DFT results

MoNbN₂ in P4/mmm | MACE-MPA-0 (machine-learned potential) | ΔEf: -0.49 eV atom⁻¹
Ti2Co2GeSi in Pmn21 | vdW-DF-C09 (remark: doubtful: it includes the strain energy of another functional's geometry) | ΔEf: -0.76 eV atom⁻¹
NbP in Fm-3m | PET-MAD-S 1.6 (machine-learned potential) | ΔEf: -0.65 eV atom⁻¹
MoWO5 in Amm2 | revPBE (remark: doubtful: it includes the strain energy of another functional's geometry) | ΔEf: -1.83 eV atom⁻¹
Sn₂SiGeO₈ in Pmmm | MACE-MPA-0 (machine-learned potential) | ΔEf: -1.90 eV atom⁻¹
Ta₃Ir₃Ge₂Si in P-6 | GGA-PBE (remark: doubtful: it includes the strain energy of another functional's geometry) | ΔEf: -0.46 eV atom⁻¹
SrPbZr₂O₆ in I-42m | AM05 (remark: doubtful: it includes the strain energy of another functional's geometry) | ΔEf: -3.04 eV atom⁻¹
L21 TaFe₂Al | GGA-PBE | ΔEf: -0.45 eV atom⁻¹
NiPd in R-3m | DFT-LDA | ΔEf: 0.09 eV atom⁻¹
HgZn₂SeTe₂ in Imm2 | PET-MAD-S 1.6+D3(BJ) (machine-learned potential) | ΔEf: -0.48 eV atom⁻¹
VMoO₅ in I4mm | GGA-PBEsol | ΔEf: -2.08 eV atom⁻¹
Ta₅NbN₆ in Cm | r²SCAN | ΔEf: -1.35 eV atom⁻¹
Sc₃In₂AlN₆ in P3m1 | AM05 (remark: doubtful: it includes the strain energy of another functional's geometry) | ΔEf: -1.18 eV atom⁻¹
NbW₄C₅ in P-6m2 | MACE-MPA-0 (machine-learned potential) | ΔEf: -0.13 eV atom⁻¹
SnPtTe₄ in P-3m1 | rVV10 | ΔEf: -0.23 eV atom⁻¹
ZrMoTe₄ in P-6m2 | rev-vdW-DF2 | ΔEf: -0.47 eV atom⁻¹
PbZrO3 in P4mm | revPBE (remark: doubtful: it includes the strain energy of another functional's geometry) | ΔEf: -2.32 eV atom⁻¹
Pd3Ni4Ge4Si in I4mm | WC | ΔEf: -0.31 eV atom⁻¹
SbPF₁₀ in P-1 | SevenNet-l3i5 (machine-learned potential) (remark: doubtful: it includes the strain energy of another functional's geometry) | ΔEf: -2.38 eV atom⁻¹
Zr₄AlC₃ in P6₃/mmc | rev-vdW-DF2 (remark: doubtful: it includes the strain energy of another functional's geometry) | ΔEf: -0.87 eV atom⁻¹
SrMnInF7 in C2/c | PBE+U | ΔEf: -3.24 eV atom⁻¹
GaAlBN₃ in Cm | DFT-LDA (remark: doubtful: it includes the strain energy of another functional's geometry) | ΔEf: -0.82 eV atom⁻¹
SrIn₂Al₂ in Imm2 | PET-OMat-S (machine-learned potential) | ΔEf: -0.23 eV atom⁻¹
W3MoSe6Te2 in Pmm2 | DFT-LDA (remark: doubtful: it includes the strain energy of another functional's geometry) | ΔEf: -0.50 eV atom⁻¹